AgSn4Se5 [No. 87]; PET-OMAD-S (machine-learned potential); energy of formation: -0.4 eV per atom